{"formula": "clean Ru(0001)", "case": "tricarbonyl(trimethylenemethane)ruthenium adsorbed on a full inhibitor layer of butyltrihydroxysilane (bound by Si(nBu)(OH)3 → SiC4H11O3* + ½ H2; 5.1 per nm²), less one molecule per cell,, 1.57 nm² surface unit cell", "xc": "r2SCAN+rVV10", "remark": "the reference layer relaxed to a lower form", "d(O_mol···H_inh), shortest [angstrom]": 2.33, "Δz of the precursor's Ru from the undisturbed layer's top heavy atom, positive above it [angstrom]": 1.7, "total Bader charge of the adsorbed molecule [e]": -0.01}